With HSE06, we obtain for a Zr-on-Ti substitution in monoclinic ordered Hf₀.₇₅Ti₀.₂₅C (C2/m) (1 in 6) (remark: doubtful: it includes the strain energy of another functional's geometry) a substitution energy of -0.05 eV.
With optB88-vdW, we obtain for a Si-on-C substitution (6-fold site) in orthorhombic Cr₃C₂ (Cmcm) (1 in 12) (remark: doubtful: it includes the strain energy of another functional's geometry) a substitution energy of 3.73 eV.
Calculations on Rh substituting for Hf in cubic Hf3N4 (I-43d) (1 in 12) with BEEF-vdW yield a substitution energy of 6.61 eV.
With r²SCAN+D3(BJ)-ATM, we obtain for a Br-on-Se substitution in cubic Cu₃AsSe₄ (P4̄3m) (1 in 16) (remark: doubtful: it includes the strain energy of another functional's geometry) a substitution energy of -0.46 eV.
With r²SCAN+D3(BJ), we obtain for Se substituting for S (site 1 of 4) in WSnS2Te2 (P1) (1 in 8) a substitution energy of 0.39 eV.
Calculations on a Zr-on-Hf substitution in cubic HfIrCuAl (F4̄3m) (1 in 8) with mBEEF yield a substitution energy of 0.09 eV.
Calculations on a Nb-on-Ta substitution in orthorhombic TaWSi (Pnma) (1 in 8) with LDA (remark: doubtful: it includes the strain energy of another functional's geometry) yield a substitution energy of -0.14 eV.
Calculations on a Co-on-Ge substitution in tetragonal MnGaGe (P4/nmm) (1 in 8) with HSE06 (remark: doubtful: it includes the strain energy of another functional's geometry) yield a substitution energy of -0.12 eV.
Calculations on an In-on-Ge substitution in tetragonal ThFe₂Ge₂ (I4/mmm) (1 in 10) with HSE06 yield a substitution energy of 2.15 eV.
With r²SCAN+rVV10, we obtain for a Pd-on-Cu substitution in orthorhombic AgCuIn₄ (Cccm) (1 in 6) (remark: doubtful) a substitution energy of -1.33 eV.
With MACE-MPA-0 (machine-learned potential), we obtain for a Fe-on-Pt substitution in rhombohedral Ca₂Pt₃Sn (R3̄m) (1 in 12) a substitution energy of 1.54 eV.
With HSE06, we obtain for a Zn-on-Au substitution (site 1 of 3) in rhombohedral AuSnSb (R3) (1 in 12) a substitution energy of 0.20 eV.